Simulation summary

monoclinic HfO2, substitutional yttrium impurity at the hafnium site next to a substitutional nitrogen impurity at the oxygen site, charge +3, spin 1/2, on the O site with 3 Hf at a mean 2.08 Å, about C1 symmetry, nucleus: Hf with 7 O at 2.02 to 2.26 Å and 1 N at 2.58 Å, 2.58 Å from the atom with the most spin; r²SCAN on HSE06 geometries (remark: the isotropic part lacks core polarization); isotropic hyperfine coupling constant of ¹⁷⁷Hf: 16.9 MHz; ¹⁷⁷Hf anisotropic hyperfine parameter b (A∥ = a + 2b): 1.09 MHz